DFT results

## KYP2Se6 (P212121)
r²SCAN+rVV10 results
density-of-states mass of conduction electrons: 1.2 m_e
effective density of states at the conduction band edge at 300 K: 3.4e+19 per cm³
energy offset of the second conduction band from the first: 0.00 eV
hole mass: 5.6 m_e
valence-band density-of-states effective mass: 5.7 m_e
effective valence band density of states (300 K): 3.5e+20 per cm³

## monoclinic CsTl2NbF8 (P2/m)
r2SCAN meta-GGA results
density-of-states mass of conduction electrons: 12 m_e
effective density of states at the conduction band edge at 300 K: 1e+21 per cm³
energy offset of the second conduction band from the first: 0.01 eV
hole mass: 3.0 m_e
valence-band density-of-states effective mass: 4.0 m_e
effective valence band density of states (300 K): 2e+20 per cm³

## triclinic C28H34Cl4Cu2N4O2 (P1)
r²SCAN+rVV10 results
density-of-states mass of conduction electrons: 14 m_e
effective density of states at the conduction band edge at 300 K: 1.3e+21 per cm³
E(next same-spin CB) − E(lowest CB): 0.20 eV
energy of the opposite-spin conduction band minimum above the CBM: 0.03 eV
valence-band density-of-states effective mass: 10 m_e
effective valence band density of states (300 K): 8.3e+20 per cm³

## rhombohedral Sc2S3 (discandium trisulfide) (R-3m)
r²SCAN+rVV10 results
density-of-states mass of conduction electrons: 2.3 m_e
effective density of states at the conduction band edge at 300 K: 8.8e+19 per cm³
energy offset of the second conduction band from the first: 0.91 eV
hole mass: 0.79 m_e
valence-band density-of-states effective mass: 3.0 m_e
effective valence band density of states (300 K): 1.3e+20 per cm³

## C17H11Cl2N3O (P-1)
r²SCAN+rVV10 results
density-of-states mass of conduction electrons: 7.6 m_e
effective density of states at the conduction band edge at 300 K: 5.2e+20 per cm³
energy offset of the second conduction band from the first: 0.02 eV
hole mass: 4.2 m_e
valence-band density-of-states effective mass: 3.3 m_e
effective valence band density of states (300 K): 1.5e+20 per cm³

## cubic Ba2LaTaO6 (Fm-3m)
r2SCAN meta-GGA results
density-of-states mass of conduction electrons: 3.5 m_e
effective density of states at the conduction band edge at 300 K: 1.7e+20 per cm³
energy offset of the second conduction band from the first: 0.00 eV
hole mass: 2.5 m_e
valence-band density-of-states effective mass: 12 m_e
effective valence band density of states (300 K): 1e+21 per cm³

## monoclinic RbVF4 (C2/c)
r²SCAN+U results
density-of-states mass of conduction electrons: 31 m_e
effective density of states at the conduction band edge at 300 K: 4.3e+21 per cm³
E(next same-spin CB) − E(lowest CB): 0.00 eV
energy of the opposite-spin conduction band minimum above the CBM: 1.22 eV
hole mass: 9.7 m_e
valence-band density-of-states effective mass: 6.5 m_e

## triclinic C7H12N12O4S (P-1)
r²SCAN+rVV10 results
density-of-states mass of conduction electrons: 7.0 m_e
effective density of states at the conduction band edge at 300 K: 4.6e+20 per cm³
energy offset of the second conduction band from the first: 0.11 eV
hole mass: 10 m_e
valence-band density-of-states effective mass: 7.0 m_e
effective valence band density of states (300 K): 4.6e+20 per cm³